Calculated properties

amorphous InGaZnO4 of low density (5.24 g/cm³), In atom (neighbours O at 2.06, 2.07, 2.16, 2.17 and 2.25 Å; nearest metal Ga at 2.91 Å; 6.5 Å from the defect) at an O vacancy (charge +1; the missing O was bonded to 2 In and 1 Ga; nearest metals In at 2.4 Å, In at 2.5 Å, Ga at 3.1 Å, Ga at 3.1 Å and In at 3.5 Å)
functional: r2SCAN
remark: not checked against measurements; a learned potential made the glass; this method's Ga and In couplings were 30 to 70% too small in two measured radicals; the isotropic part lacks core polarization; this form is never the stable one in HSE06
isotropic part of the ¹¹⁵In hyperfine tensor: 113 MHz
principal ¹¹⁵In hyperfine coupling constant of least magnitude: 111 MHz
middle eigenvalue of the In-115 hyperfine matrix (ordered by magnitude): 112 MHz
largest-magnitude principal value of the ¹¹⁵In hyperfine tensor: 117 MHz

amorphous In-Ga-Zn-O (In:Ga:Zn = 2:1:2), O atom (bonded to 3 In and 1 Zn; 2.85 Å from the defect) at an O vacancy holding one H (charge +1; as H on metal; the missing O was bonded to 2 In, 1 Ga and 1 Zn; nearest metals Zn at 1.9 Å, In at 2.2 Å, Ga at 2.4 Å, In at 2.6 Å and Zn at 3.1 Å)
functional: r2SCAN
remark: not checked against measurements; a learned potential made the glass; without the cell's charged background, about 0.2 eV higher per unit of positive charge; with the core hole its sign may differ
initial-state O 1s core-level shift (CLS) from the mean O binding energy in the defect-free film: 0.26 eV
ΔE_B(O 1s, initial state) with respect to the same site in the defect-free cell: 0.10 eV